First-principles data

| Formula | Symmetry | Functional | Remark | Result | measured |
|---|---|---|---|---|---|
| MgSc2GeC | P4/mmm | r2SCAN | - | bare Drude plasma energy 1.93 eV; smallest principal Drude plasma energy ħω_p 1.80 eV; energy of the lowest plasmon mode 8.24 eV; absorptance averaged over the solar spectrum in the opaque limit 53 %; T_lum (film thickness 10 nm) 22 %; spectral width of the indefinite-permittivity range 0.00 eV | - |
| Cu9Ni2La | I4_1/amd | r2SCAN | - | N_5d(EF) of La in states/(eV·La atom) 0.87; N_4f(EF) of La in states/(eV·La atom) 0.060; N_3d(EF) of Ni in states/(eV·Ni atom) 0.67; N_3d(EF) of Cu in states/(eV·Cu atom) 0.13 | - |
| LiPTeO5 | P-1 | r2SCAN | - | hole effective mass at 11° from the b axis 1.1 m0; hole eff. mass (12° from c) 1.7 m0; hole effective mass at 13° from the normal to the bc plane 8.2 m0 | - |
| RhNb | P4/mmm | r2SCAN | - | theoretical band gap 0.0 eV | band gap 0 eV (L1_0, a metal, no gap) |
| BaMg6Sn4 | P-6m2 | r2SCAN | - | DOS at EF 0.23 per eV per atom | - |
| Tl2Zn3RhF12 | C2/m | r2SCAN | - | b-axis hole effective mass 0.95 m0; mh* (∥ a) 1.1 m0 | - |
| Ti2ScN3 | Immm | r2SCAN | - | B0 266 GPa | - |
| β-TaON | P21/c | HSE06 | - | theoretical band gap 3.1 eV | band gap 2.5 eV |
| Ti3Cu2P6TeO24 | R3 | r2SCAN | - | theoretical minimum vertical gap between the valence and conduction bands 0.68 eV; theoretical band gap including spin-orbit coupling 0.66 eV | - |
| C11H12N4O3S | P-1 | r2SCAN+rVV10 | - | average atomic basin volume of carbon from Bader analysis 8.8 Å3; average atomic basin volume of hydrogen from Bader analysis 4.7 Å3; average atomic basin volume of oxygen from Bader analysis 18.1 Å3; average atomic basin volume of nitrogen from Bader analysis 13.5 Å3; average atomic basin volume of sulfur from Bader analysis 25.8 Å3 | - |
| TiTlNaO3 | C2/c | r2SCAN | - | minimum titanium–oxygen bond distance d_min 1.78 Å; minimum sodium–oxygen bond distance d_min 2.32 Å; minimum thallium–oxygen bond distance d_min 2.80 Å | - |
| CaSc2Te4 | P2/m | r2SCAN+rVV10 | - | mh* (∥ a) 0.20 m0; b-axis hole effective mass 0.35 m0; hole effective mass perpendicular to the ab plane 1.1 m0 | - |
| RhZnSr2O6 | I4/m | r2SCAN | - | C16 5.0 GPa | - |
| YTiGe | P4/nmm | r2SCAN | metallic, and in good metals electrons carry most of the heat | bulk/shear modulus ratio 1.51; longitudinal acoustic velocity 5.60 km s⁻¹; shear-wave speed cs 3.32 km s⁻¹; mean sound speed 3.68 km s⁻¹; Debye temperature TD 396 K; minimum lattice thermal conductivity 0.89 W/m·K | - |
| PbCs2Br2Cl4 | I4/mmm | r2SCAN+rVV10 shifted to the HSE06 gap | - | long-wavelength index of refraction 1.92; electronic dielectric constant 3.69; refractive index at a wavelength of 589 nm 2.15; Δn(λ → ∞) 0.087; 589 nm birefringence 0.113; threshold energy for direct absorption of 1 per micrometer 2.14 eV | - |
| BaCu6Te6Se | P2 | r2SCAN | - | C44 26.8 GPa; C55 32.0 GPa; C66 27.9 GPa; C15 0.9 GPa; C25 -3.3 GPa; C35 2.6 GPa | - |